Computed values

formula, space group, lab value, theory, formation energy [eV/atom]
Fe₂Ga, Pnma, -, DFT (r2SCAN), -0.10
Mn₂CoGe₃, Cmmm, -, DFT (r2SCAN), -0.08
CdGaPS, Pca2₁, -, DFT (r2SCAN), -0.64
(NO₂)SbF₆, Cmmm, -, rev-vdW-DF2, -1.66
Sc4Ni7Si6, Im-3m, -, DFT (r2SCAN), -0.77
BiTaO₄, Pnna, -, DFT (r2SCAN), -2.43
GdTe₂, Immm, -, DFT (r2SCAN), -1.37
ScHfN, P-6m2, -, DFT (r2SCAN), -1.35
V7Pd, I4/mmm, -, DFT (r2SCAN), -0.09
Li4IrO4, I4/m, -, DFT (r2SCAN), -1.68
MgCdS₂, P-4m2, -, DFT (r2SCAN), -1.23
TiMnZnGa, Pmmm, -, DFT (r2SCAN), -0.32
CaPb2O3, Pnma, -, HSE06+D3, -1.71
AgAlTe2, I-42d, -, hybrid DFT (HSE06), -0.50
GdNi₂O₄, Fd-3m, -, r2SCAN+U, -1.91
Mg₂HgZnS₄, I-42m, -, DFT (r2SCAN), -1.11
ZrTi5N4, C2/m, -, DFT (r2SCAN), -1.59
SrHgAl, Imm2, -, DFT (r2SCAN), -0.46
Y₂Mg₃In₃, Pmmm, -, DFT (r2SCAN), -0.43
HgCd₂Te₃, Imm2, -, HSE06+D3, -0.38
MAX-phase V₂GeC, -, -, DFT (r2SCAN), -0.54
NaDyCu₆O₈, Pm-3, -, r2SCAN+U, -1.39
CdSnGeAsP, P1, -, HSEsol, -0.04
tetragonal SiS₂, I-42d, "SiS2 (Ibam): formation enthalpy = -250.6 kJ/mol, or -0.8658 eV/atom (298 K)", r2SCAN+rVV10, -0.75